First-principles data

crystal  symmetry  system  theory  vibrational energy ħω of He in the fixed host (lower of two modes across the path) [meV]  vibrational energy ħω of He in the fixed host (higher of two modes across the path) [meV]
Pd2Si  P-62m  He migration by the interstitial mechanism, at the highest saddle for diffusion within the (001) plane, He next to 3 Pd  r2SCAN  71  99
Ta  P4_2/mnm  He hopping between interstitial positions, at the highest saddle for diffusion along [001], He next to 5 Ta  r2SCAN  53  64